DFT results

Within HSE06 ΔSCF on r2SCAN+rVV10 geometries, a surface Al atom (bonded to 5 O, and to O of the adsorbate; 2.0 Å below the adsorbate-free surface's top heavy atom) beside intact adsorbed SiMe3(OH) on a-Al₂O₃ functionalized with OH at 7.2 groups/nm² (coverage 0.90 per nm²) (remark: its lab check passed, but had no case like this; one small patch, and a learned potential made the glass; the surface is metastable, as it has a lower form) is found to have a binding energy offset of the aluminum 2p3/2 photoemission peak from the substrate's own peak of 0.80 eV.